Simulation summary

AgBaBi (P-6m2, hexagonal)
functional: GGA-PBEsol
N(E) within ~0.4 eV of EF: 0.270 states/eV per atom